Simulation summary

MoPtAl2 (space group P4/mmm), on the lattice of MoCuAl2 / HISS / computed band gap: 0.00 eV
BaCdSe2O6 (space group R-3), fixed BaSrSe2O6 cell / SevenNet-0+D3(BJ) (machine-learned potential) / lowest optical phonon at the zone centre (negative if imaginary): 52.06 cm⁻¹
ordered NbAs0.4P0.6 (space group P-6m2) / PET-OMat-S (machine-learned potential) / lowest optical phonon at the zone centre (negative if imaginary): 89.88 cm⁻¹
InGaSb2 (space group P4/nmm) / r2SCAN+SOC / volume: 26.3 Å³/atom